First-principles data

Task: estimate the PBEsol result for the band of the rock of NH2 bonded to Si (4 modes per cell) at the reacting site before the step N-H* + HfCl4 → N-HfCl3* + HCl on 2×1-reconstructed (100) face of silicon with each row consisting of identically oriented NH2–Si–Si–H dimers (simulation cell of 1.2 nm²) (remark: not checked against measurements; rough, from few k-points).
Answer: integrated IR absorption intensity per cell, summed over both in-plane polarisations 380 km/mol